First-principles data

Pt8Zn (R-3), (2-1-13) surface
functional: r²SCAN
surface energy: 1.61 J m⁻²

orthorhombic TcCuO4 (Pna2_1), (101) face
functional: r2SCAN+U+rVV10
remark: perhaps lowered by a distortion
surface energy: 0.32 J m⁻²

tetragonal TaAlCaSrO6 (I-4), (001) face
functional: r²SCAN
surface energy: 1.42 J m⁻²

HfCu (P4/nmm), (001) surface
functional: PBEsol
surface energy: 1.85 J m⁻²

Zr6Sn2C (P21/c), (100) surface
functional: r²SCAN
surface energy: 1.43 J m⁻²

tetragonal AlZnLiSb2 (P-4m2), (112) face
functional: r²SCAN
surface energy: 0.49 J m⁻²

Cd3TeSeS (P3m1), (11-20) surface
functional: r2SCAN+rVV10
surface energy: 0.40 J m⁻²

orthorhombic Cu2SiSe2S (Cmc2_1), (310) face
functional: r2SCAN+rVV10
surface energy: 0.44 J m⁻²